DFT results

[r²SCAN] CoCrN₂ [P6₃mc] (remark: doubtful: the cells may be in different spin or electronic states, so their differences needn't come from the stated change): min. optical phonon freq. at Γ (imag. as negative) = 86.85 cm-1
[r²SCAN] LaCo2B2 [Fddd]: atomic volume = 13 Å3/atom
[r²SCAN] CuWS4 [P2/c]: min. optical phonon freq. at Γ (imag. as negative) = 52.47 cm-1
[r²SCAN] Pb₅Si₃ [Pm]: calculated density = 7.138 g/cm³, ⟨dNN⟩ = 2.720 Å, a-axis length = 7.450 Å, lattice constant b = 4.444 Å, unit-cell edge length c = 7.872 Å, β (conventional cell) = 90.03 °
[PET-OMat-S (machine-learned potential)] L12-ordered CoNi₃, +2.4% isotropic strain within the (001) plane: atomic volume = 11 Å3/atom
[GGA-PBEsol] Na4AuIBrCl [P2/m], +1.6% uniaxial strain along [001], other dimensions held: total (electronic + ionic) dielectric constant = 8
[r²SCAN] Ba₂HfP₄Rh₂Ti [C222]: calculated density = 6.420 g/cm³, ⟨dNN⟩ = 2.633 Å, a-axis length = 5.667 Å, lattice constant b = 13.38 Å, unit-cell edge length c = 5.666 Å, mean bond length at the Ti site for 4-fold coordination = 2.425 Å
[SevenNet-l3i5 (machine-learned potential)] Mg2Hg4Se5S [Cm], +1.5% biaxial strain in the (100) plane, other dimensions held (remark: without LO-TO splitting): ω_max(Γ) = 294 cm-1
[HSE] La2PdTe [R-3m] (remark: without LO-TO splitting): ω_max(Γ) = 129 cm-1
[TM] AlHfO₆Sr₂ [Fm3̄m]: E_f = -3.1 eV per atom
[r²SCAN] Hf₂Sn [Cmmm]: largest Hf–ligand distance in the first coordination shell = 3.308 Å
[HSE] BiIn₂Ni₄SbTi₄ [I4̄], -0.5% isotropic strain within the (001) plane (remark: without LO-TO splitting): ω_max(Γ) = 270 cm-1